hexagonal Re3VTa2 (P63/mmc) was studied in r²SCAN, where its V/N equals 15.9 Å³/atom.